Simulation summary

When *HCOOH → *HCOO + *H on Mo(110) predosed with bromine to 5.3 atoms nm⁻² (surface cell area 1.12 nm²) is calculated with RPBE//rev-vdW-DF2 (remark: the layer rearranges into a higher form than its reference, and a lower one may exist), the reverse barrier height, E_b,rev, from products at infinite separation on the surface is 1.39 eV and the TS energy shift, covered minus clean surface, gas-referenced is 0.43 eV.